Computed values

Crystal, Space group, Case, Method, Remark, Result
W(NtBu)2(NMe2)2 adsorbed on α-quartz SiO2(0001) with 9.7 geminal silanols per nm², -, "non-dissociative adsorption, θ = 0.70 nm⁻²", r2SCAN+rVV10, "this method missed its lab check; at best metastable, as a reacted form is lower in r2SCAN+rVV10", binding energy to the surface (negative if bound) -0.88 eV
TiSi2, Fddd, "C54 structure, axes b < a < c, in compression along [001], other stresses relaxed", DFT (PBEsol), -, σ_true (compression positive) at compressive strain ε = 12% 65.3 GPa; σ_true (compression positive) at compressive strain ε = 14% 76.6 GPa
splitting of chemisorbed CH3NH into adsorbed CH2NH and a hydrogen adatom on Si-terminated Mo3Si(110), -, -, rev-vdW-DF2, not checked against measurements, "reaction energy E_rxn, non-interacting separate adsorbates 0.64 eV"
α-Al2O3, R-3c, "C on O's site, charge -1, C2 symmetry, local vibrational mode: the highest of 2", r2SCAN meta-GGA, -, mode kinetic energy fraction on the defect C 0.78; fractional contribution to the mode's kinetic energy from the larger contributor of 2 aluminum atoms 1.88 Å from the defect's carbon 0.06; fraction of the mode's kinetic energy on an Al atom 1.88 Å from the defect's C (smaller fraction of 2 such atoms) 0.06; tilt of the defect C atom's oscillation direction away from the c-axis 48 °
"Ta_Ti in γ-TiAl(110) (Al termination, site depth 1.3 Å)", -, orientation given in four-atom-cell notation, r2SCAN+rVV10 on rescaled rev-vdW-DF2 geometries, the same calculation in rev-vdW-DF2 missed its lab check on pure metals; the slab may have a lower magnetic state, "reaction energy ΔE for host + Ta(s) → Ta-substituted host + Ti(s) 0.37 eV; E_seg (vs. equivalent site 4.2 Å deep, negative when this site is preferred) 0.10 eV"
β-Ga2O3, C2/m, "C on O's site, on the O site with 3 Ga neighbours at a mean 1.91 Å, net spin 0 μB at charge +4 and 1 μB at charge +3, in a metastable form at charge +4", DD-r2SCAN, "it has rearranged away from the named sites; one charge is never the lowest (negative U); an unsure charge correction; from an extrapolated curve; such barriers missed their lab check, and real ones can be far lower", classical electron capture barrier at charge +4 from the configuration coordinate diagram 0.23 eV
the reaction BHOC(CH3)(CHC(CH3)(O))* → acac* + BH* on Co(0001), -, acac: acetylacetonate, harmonic transition-state theory on rev-vdW-DF2, this method missed its lab check on barriers, "200 °C forward rate constant, log10(k/s⁻¹) 1.3; 300 °C forward rate constant, log10(k/s⁻¹) 3.4; 400 °C forward rate constant, log10(k/s⁻¹) 4.9; 300 °C reverse rate constant per site at unit coverages, log10(k/s⁻¹) 7.7"
amorphous indium gallium zinc oxide with an atomic ratio of In:Ga:Zn = 4:2:3, -, "In atom (with a share of the trapped electrons; neighbours O at 2.06, 2.09 and 2.24 Å; nearest metal Ga at 2.66 Å; 3.84 Å from the defect) at an O vacancy holding one H (charge -1; as H on metal; the missing O was bonded to 2 In and 1 Ga; nearest metals Ga at 1.7 Å, In at 2.1 Å, Zn at 2.7 Å, In at 3.4 Å and Zn at 3.5 Å)", HSE06 on r2SCAN geometries, "such values missed their lab check, which had only other elements; a learned potential made the glass; it may ionize in a larger cell; metals trap two of the electrons, and in HSE06 such forms are almost never as stable as charge +1; includes a lasting rearrangement of the glass; the sign means little, as η is near 1", ¹¹⁵In C_Q -307 MHz; asymmetry ηQ of the quadrupole coupling tensor 0.88
gaseous SbH2Br, -, name: bromodihydridoantimony, ωB97M-V//ωB97X-D3(BJ), -, "Br 4p component of the MO emptied upon vertical ionization 41 %; Sb 5p component of the MO emptied upon vertical ionization 36 %; Sb 5s component of the MO emptied upon vertical ionization 12 %; H 1s component of the MO emptied upon vertical ionization 11 %; r_rms (ionized orbital, vertical ionization) 2.0 Å"
TiN, "Fm-3m, No. 225", "random distribution of nitrogen vacancies, c = 5.8/100 per lattice site, or 12% relative to N sites only, static ions, directional average", LDA + Kubo-Greenwood on PBEsol geometries, not checked against measurements, ρ0 77.8 uOhm cm; residual resistivity per unit defect concentration 13 μΩ cm per % of sites
isolated Cu adatom at an Ni-alloyed B-type step edge on Cu(111) (Ni in alternate edge sites), -, -, transition-state theory on PBEsol with r2SCAN+rVV10's prefactor, "the same calculation in r2SCAN+rVV10 missed its lab check on barriers; the added element's arrangement is assumed; the prefactor is assumed, and may be tenfold off", step-edge exchange rate per path for adatom descent at 25 °C 1.1e+07 s⁻¹; step-edge exchange rate per path for adatom descent at 100 °C 1.2e+08 s⁻¹; step-edge exchange rate per path for adatom descent at 250 °C 2e+09 s⁻¹; step-edge exchange rate per path for adatom descent at 400 °C 9.1e+09 s⁻¹
electron attachment to an isolated Zr(NH2)2 molecule with dissociation into neutral Zr(NH2) and the NH2⁻ anion, -, -, CCSD(T)//ωB97X-D3(BJ), not checked against measurements; a ground state's spin is unsure, thermochemical threshold Eth(0 K) 3.47 eV
non-crystalline Zn2SiO4, -, "reaction Si-O + H2O → Si-OH + H-O of one molecule with one Si-O bond, at one typical 1.65 Å bond of the attacked SiO4 unit, leaving O shared by 1 Si and 2 Zn, its other bonds at 117° and 134° to this one", transition-state theory on r2SCAN+rVV10, "not checked against measurements; a learned potential made the glass; other bonds change too; may be several orders of magnitude too high; the search is unsure in glasses with a metal; the highest of 2 saddles; rough, as the saddle's unstable mode wasn't resolved; no tunnelling or back reaction", "log₁₀ of the pseudo-first-order rate constant per bond in s⁻¹, in equilibrium with gas at 1 bar and 25 °C -23.7"
"Si(100)-(2×1), with one H on each dimer atom", -, "reaction Si-H* + SiH2(NEt2)2 → Si-SiH2(NEt2)* + HNEt2 (ligand exchange on a hydrogen-ended surface), 1.18 nm² cell", r2SCAN+rVV10, -, zero-point energy correction to the adsorption energy before reaction 0.00 eV; difference in zero-point energy between the separated products and the separated reactants (products minus reactants) 0.07 eV
"Mg-substituted ZnO in the zinc blende structure, with a Mg cation site fraction of 33.3%", -, "0 GPa, Zn32Mg16O48 quasirandom supercell, single configuration", r2SCAN meta-GGA, not checked against measurements, a 4.554 Å
gaseous MnS, -, name: manganese monosulfide, CCSD(T)//ωB97X-D3(BJ), not checked against measurements; a ground state's spin is unsure, EA_ad 1.89 eV; E(neutral) − E(anion) at the anion's equilibrium geometry 1.97 eV